{"formula": "Hf3CO4", "sg": "R-3m", "xc": "r²SCAN", "magnetization M [μB/atom]": 0.00}
{"formula": "Ti2Cd2N", "sg": "P-3m1", "xc": "r²SCAN", "magnetization M [μB/atom]": 0.00}
{"formula": "Ca1 Cs1 Dy1 Se3", "sg": "P21/c", "xc": "r²SCAN", "remark": "4f moments left out", "magnetization M [μB/atom]": 0.00}
{"formula": "Mg2 Zn1", "sg": "P63/mmc", "xc": "r²SCAN", "magnetization M [μB/atom]": 0.00}
{"formula": "Ga2 O5 S2 Sr1 Y2", "sg": "I4/mmm", "xc": "r2SCAN+rVV10", "magnetization M [μB/atom]": 0.00}
{"formula": "F2 Mg2 Se1", "sg": "I41/amd", "xc": "HSE06", "magnetization M [μB/atom]": 0.00}
{"formula": "Hg1 S4 Se1 Zn4", "sg": "I-4", "xc": "r2SCAN+rVV10", "magnetization M [μB/atom]": 0.00}
{"formula": "In1 K2 Sc3 Se6", "sg": "C2/m", "xc": "r²SCAN", "magnetization M [μB/atom]": 0.00}
{"formula": "Nb2 O5", "sg": "I-4", "xc": "r²SCAN", "magnetization M [μB/atom]": 0.00}
{"formula": "Be4 Mg3 Te7", "sg": "P21", "xc": "r2SCAN+rVV10", "magnetization M [μB/atom]": 0.00}
{"formula": "Al1 N2 Ti1", "sg": "R-3m", "xc": "r²SCAN", "magnetization M [μB/atom]": 0.00}
{"formula": "Ba3 Ir4 Mg2", "sg": "Amm2", "xc": "GGA-PBEsol", "magnetization M [μB/atom]": 0.00}